First-principles data

HSE06 predicts that Ca5In2As6 (space group Pbam) has a computed minimum vertical gap between the valence and conduction bands of 0.93 eV and a computed band gap with SOC of 0.91 eV. HSE06 gives triclinic TcBi24As7S48 (space group P1) a computed minimum vertical gap between the valence and conduction bands of 1.28 eV. HSE06 predicts that trigonal Zn7BaO8 (space group P3m1) has a computed minimum vertical gap between the valence and conduction bands of 2.63 eV, a computed band gap with SOC of 2.50 eV, a density of 5.68 g cm⁻³ and an energy relative to the most stable decomposition products of 103 meV per atom. HSE06 gives tetragonal AlInCu2Te4 (space group I-4) a computed minimum vertical gap between the valence and conduction bands of 1.55 eV and a computed band gap with SOC of 1.31 eV. r2SCANh gives tetragonal MoAl2O6 (space group P42/mnm) a computed minimum vertical gap between the valence and conduction bands of 2.07 eV, a density of 4.78 g cm⁻³ and an energy relative to the most stable decomposition products of 68 meV per atom. HSE06 predicts that β-thallium tellurite has a computed minimum vertical gap between the valence and conduction bands of 3.12 eV. HSE06 gives trigonal Nb6Mn3O11 (space group P-3m1) a computed minimum vertical gap between the valence and conduction bands of 1.67 eV and a computed band gap with SOC of 1.27 eV. HSE06 predicts that Ca3BN3 (space group P4/mmm) has a computed minimum vertical gap between the valence and conduction bands of 1.42 eV, a density of 2.80 g cm⁻³ and an energy relative to the most stable decomposition products of -41 meV per atom.